First-principles data

With r²SCAN on r²SCAN+rVV10 geometries, we obtain for a surface Hf atom (bonded to 4 O and 2 F, and to S of the adsorbate; 1.0 Å below the adsorbate-free surface's top heavy atom) beside intact adsorbed EtSH on fluorinated monoclinic HfO2(001), with 7.6 bridging F per nm² (coverage 0.95 per nm²) (remark: one of several forms of this termination; the surface is metastable, as it has a lower form) a ground-state partial charge on Hf from Bader analysis of 2.62 e and an atoms-in-molecules (AIM) charge on Hf with the core vacancy present and its charge counted of 2.75 e.